r2SCAN-D4//PBE0-D3(BJ) gives the gas-phase reaction LuBr3 → LuBr2 + Br (remark: not checked against measurements) a bond dissociation enthalpy at 298 K of 446.7 kJ/mol.
optB88-vdW//r2SCAN+rVV10 gives the reaction MoCl5 → MoCl4* + Cl* on amorphous HfO2 with 6.7 OH per nm² (1.19 nm² cell) (remark: not checked against measurements; one patch of a glass that a learned potential made; other bonds change too) a reaction energy (from the separated reactants to the adsorbed products) of -3.34 eV.
r²SCAN predicts that an O atom (bonded to 2 In and 1 Zn at 1.94 to 2.08 Å) in low-density amorphous structure of InGaZnO4 at 4.75 grams per cubic centimetre (defect-free, quenched sample 8) (remark: such values missed their lab check; a learned potential made the glass) has a quadrupole coupling C_Q of ¹⁷O of 4.93 MHz and a field-gradient asymmetry η of 0.50.
r²SCAN gives an H atom (neighbours Ga at 1.61 Å (which has 3 O); nearest O at 2.55 and 2.64 Å) at an O vacancy holding one H (charge 0; as H on metal; the missing O was bonded to 1 In and 2 Ga; nearest metals Ga at 1.9 Å, In at 2.6 Å, Ga at 2.7 Å, In at 3.0 Å and In at 3.6 Å) in amorphous In-Ga-Zn oxide (In:Ga:Zn = 1:2:1) (remark: a learned potential made the glass; this form is never the stable one in HSE06) a net s spin on the atom (in its PAW sphere) of 0.007 electrons.